Simulation summary

H-terminated (111) face of diamond, one H on every top C atom, ordered monolayer of the alkene C12H7F17 (C-H* + R-CH=CH2 → C-CH2CH2R*, R = 1H,1H,2H,2H-perfluorodecyl), 3.65 molecules per square nanometre, with 2 in the computational cell
functional: optB88-vdW on rev-vdW-DF2 geometries
remark: this kind of calculation missed its lab check; such changes were mostly too negative
surface-dipole contribution to the work function change on coating (vacuum-level step, no band bending): 1.21 eV

free monolayer of h-BN, recoil ejection of N from the surface, θ = 50° from the outward normal, φ random over open azimuths, highest atom N with 3 N-B surface bonds, 4.06 nm² cell, T = 0 K
functional: r²SCAN+rVV10 on r²SCAN geometries
remark: not checked against measurements
unrelaxed removal energy of neutral N (all atoms fixed): 13.24 eV

the reactant complex of the gas-phase ligand exchange TaHI4 + BH3 → TaH2I3 + BH2I, singlet
functional: ωB97X-D3(BJ)
d(Ta–I) for the bond broken by the reaction: 2.64 angstrom
tantalum-iodine bond order from Mayer analysis for the bond that the reaction breaks: 1.25
d(B–H) for the bond broken by the reaction: 1.26 angstrom
boron-hydrogen bond order from Mayer analysis for the bond that the reaction breaks: 0.58
d(Ta–H) for the bond formed by the reaction: 1.99 angstrom
Ta–H Mayer BO (bond made in the reaction): 0.33

In₂O₃ with an amorphous structure, O atom (bonded to 3 In; 3.02 Å from the defect) at interstitial H (charge -1; as a hydroxyl; nearest metals In at 2.7 Å, In at 2.8 Å, In at 2.9 Å, In at 3.2 Å and In at 3.7 Å)
functional: r2SCAN
remark: such values missed their lab check; a learned potential made the glass; metals trap two of the electrons, and in HSE06 such forms are almost never as stable as charge +1
¹⁷O quadrupolar coupling constant C_Q: 6.28 MHz
quadrupolar asymmetry parameter ηQ: 0.20

ferroelectric orthorhombic HfO₂, vacancy–Al defect pair (V_O–Al_Hf), charge +2, spin 1/2, on the O site with 4 Hf at a mean 2.18 Å, about C1 symmetry, nucleus: Hf with 7 O at 2.05 to 2.28 Å, 3.7 Å from the atom with the most spin
functional: PBEsol on HSE06 geometries
remark: the electron may be partly the host's own; the isotropic part lacks core polarization
isotropic component of the ¹⁷⁷Hf hyperfine tensor: -8.37 MHz
axial part (A∥ − A_iso)/2 of the ¹⁷⁷Hf hyperfine tensor: 0.24 MHz

near-interface H-decorated O_C defect in the polar-face SiO₂/4H-SiC stack, 4.2 Å inside 4H-SiC from interface 1, SiO₂/4H-SiC on the (0001) Si face
functional: HSE06
remark: one site in one model; one charge is only metastable; this method missed its lab check
E(+2/+1) − EV in terms of the 4H-SiC valence band edge: -1.04 eV

S adsorbed on Al/Rh-terminated RhAl(110), 1.3 sulfur atoms per square nanometre, energetically most favourable site
functional: rev-vdW-DF2
S local vibrational mode (LVM) frequency, lowest of three, host frozen: 179 1/cm
middle of three vibrational eigenfrequencies with only the S atom free to move: 215 1/cm
wavenumber ν̃ of the highest of three localised sulfur vibrations in a static lattice: 320 1/cm

Si-N bond-breaking reaction in wet etching of silicon nitride (modeled as a Si(NHSiH₃)₂(NH₂)-NHSiH₃ cluster) by aqueous OH⁻ with N(CH₃)₄⁺, 3 additional explicit water molecules, 1 M preassociated etchant, associative pathway
functional: LC-ωPBE-D3(BJ)/SMD//B3LYP-D4
remark: this method missed its lab check; the change with temperature is unreliable; ωB97M-V's Si-N barriers are far below those from measured etch rates
per-bond log10 TST rate (rate in s⁻¹) for 1 M preassociated etchant at T = 80 °C: 4.1

ordered In₀.₅Al₀.₅P (P4̄m2, #115), Rh on the In site
functional: DD-RSH-CAM
remark: less sure for a partly filled d or f shell
(+/0) donor level above the valence band: 0.64 eV
donor ionization energy (+/0): 1.74 eV
acceptor ionization energy (0/−): 1.02 eV
(0/−) acceptor level below the conduction band: 1.36 eV
(−/2−) double acceptor level above the valence band: 1.99 eV
(−/2−) double acceptor level below the conduction band: 0.39 eV

alpha-Al2O3 (R-3c), Os on Al's site, charge 0, spin 1/2, about C3 symmetry, nucleus: Al with 6 O at 1.84 to 2.03 Å, 2.69 Å from the atom with the most spin
functional: HSE06
remark: the isotropic part lacks core polarization
isotropic ²⁷Al HFCC: -1.95 MHz
²⁷Al dipolar hyperfine coupling b (A∥ = a_iso + 2b): 0.76 MHz

Re (P6₃/mmc, #194), interstitial F diffusion, parallel to [001] (fastest direction), F₂ pressure of 1 bar, dilute-solution approximation, ignoring compound precipitation
functional: PBEsol + harmonic transition-state theory on rescaled r²SCAN geometries and vibrations
remark: not checked against measurements; reaching this path from the most stable site may cost more
base-10 logarithm of the permeability in atoms per meter per second at 100 °C: -24.2
base-10 logarithm of the permeability in atoms per meter per second at 400 °C: -5.5
base-10 logarithm of the permeability in atoms per meter per second at 800 °C: 3.2

a-In–Ga–Zn–O with cation ratio In:Ga:Zn = 3:2:1, O atom (neighbours Zn at 2.00 Å (which has 4 O), In at 2.08 Å (5 O), In at 2.23 Å (6 O), In at 2.27 Å (6 O)), quenched sample no. 7, free of defects, convolved with a 1 eV broadening function, energies calibrated on the observed peak of ZnO
functional: r²SCAN with a full core hole
remark: such values missed their lab check; a learned potential made the glass
O K-edge absorption threshold (taken at a cross-section of 0.25 Mb): 531.82 eV
spectral centroid Ec of the oxygen K-edge absorption in the range 528 to 548 eV: 538.29 eV
oxygen K-edge absorption peak energy (1st of 4 peaks): 533.4 eV
hν at the 2nd of 4 O K-edge absorption maxima: 537.8 eV
position of the 3rd of 4 oxygen K-edge X-ray absorption peaks: 539.7 eV
O K-edge XAS peak position (4th of 4 peaks): 543.4 eV

gaseous MnCp(CO)(NCMe), name: (acetonitrile)(carbonyl)(cyclopentadienyl)manganese
functional: PBE0-D3(BJ)//ωB97X-D3(BJ)
remark: not checked against measurements; a ground state's spin is unsure; the ion may have a lower form
AEA with rearrangement upon electron attachment: 1.13 eV

clean Cu(111), F atom (bonded to 3 Cu of the surface) of the adsorbed product of the step MoF6 → MoF5* + F*, adsorbate coverage of 1.14 per nm²
functional: r²SCAN+rVV10
remark: may be in another magnetic state; the product may have lower forms
d_min(F_ads–Cu_surf): 2.04 angstrom
maximum F–Cu bond distance to the substrate: 2.06 angstrom
vertical position with respect to the top non-H surface atom prior to adsorption: 1.4 angstrom

β-Si3N4(0001) with 6.0 NH2 and 6.0 NH per nm², band of the wag of NH2 bonded to Hf (mixed with the torsion of NH2 bonded to Hf; the higher in wavenumber of 2 such; one mode per cell) at the reacting site after the step N-Hf(NH2)(NMe2)2* + NH3 → N-Hf(NH2)2(NMe2)* + HNMe2 (earlier: Hf(NMe2)4 binds at N-H and loses NMe2 as HNMe2, then NH3 replaces the grafted group's NMe2 with NH2, releasing HNMe2), 1.5 nm² cell
functional: rev-vdW-DF2
remark: such values missed their lab check in r2SCAN+rVV10; the product may have lower forms
harmonic normal-mode frequency: 406 1/cm

a-In–Ga–Zn–O with cation ratio In:Ga:Zn = 1:3:2, O vacancy with one H 3.6 Å away (charge 0; as H on metal; the missing O was bonded to 1 Ga and 3 Zn; the metals nearest to the vacant site are Zn at 1.4 Å, Ga at 1.8 Å, Ga at 3.2 Å, Zn at 3.4 Å and Ga at 3.6 Å)
functional: HSE06 on r²SCAN geometries
remark: not checked against measurements; a learned potential made the glass; this form is never the stable one in HSE06
standard deviation of the complete electron paramagnetic resonance line shape from hyperfine coupling to indium, gallium and hydrogen nuclei: 64.2 mT
standard deviation of the full EPR spectrum due to In, Ga and H hyperfine splittings excluding the largest-contributing nucleus: 3.7 mT
spin delocalization (participation ratio, fraction of the ~170-atom cell): 0.031